Computed values

When monoclinic CoGeRuSi in #4 is calculated with PBEsol, the heat of formation is -0.45 eV/atom.